Calculations on orthorhombic Ge1 Ir1 Ti1 (Pnma) (partner: Ru(0001), face: (1 0 0)) with a learned potential, on a structure that it relaxed and DFT didn't yield an adhesion work with the ruthenium (0001) surface predicted by a machine-learned interatomic potential on its own optimized geometry, without DFT optimization of 3.83 J/m², a wetting ratio with Ru(0001) from a machine-learned potential (structure relaxed with that potential, not with DFT) of 0.588 and a MLIP interfacial energy with Ru(0001) (MLIP-relaxed geometry, no DFT relaxation) of 1.75 J/m².